DFT results

molybdenum (110) (clean starting surface, added fluorine coverage 4.8 nm⁻²), recoil ejection of F from the surface, kick along the outward normal to the F atom, which has 3 F-Mo bonds to the surface and is outermost, 0.84 nm² cell at 0 K / r²SCAN / mean length of its F-Mo bonds to the surface (before the kick): 2.26 Å / Bader charge of the kicked F (before the kick): -0.72 e / mean Bader charge of the Mo bonded to it (before the kick): 0.22 e